Simulation summary

DFT-PBEsol run on Y6CoBr10 (space group P-1), (010) surface, 8.0 Å film finished: maximum atom-resolved spin moment = 0.069 μB
r²SCAN+rVV10+SOC run on rhombohedral In3Se4 (space group R-3m, #166), point defect Ta_In (6-fold site), 8.33% Ta substitution finished: DOS near EF (about ±0.4 eV) = 0.341 states/eV per atom